## rhombohedral BGa4P5 (No. 160)
r²SCAN results
formation energy per atom: -0.36 eV atom⁻¹

## trigonal ordered Sc0.125Al0.75Ga0.125N (No. 156)
SOGGA11-X results
onset of the high-absorption region (α ≥ 10/μm): 6.938 eV
reflectance (589 nm): 10.45 %
real part of the complex refractive index at 589 nm: 1.955
Im(ñ) at 589 nm: 0.000
real part of the complex refractive index at 193 nm: 2.385
Im(ñ) at 193 nm: 0.102

## rhombohedral Hf2NiPtSi2 (No. 160)
GGA-PBEsol results
V/N: 17.1 Å^3/atom

## tetragonal Mn6N2SnZn (No. 123)
MACE-MPA-0 (machine-learned potential) results
V/N: 11.8 Å^3/atom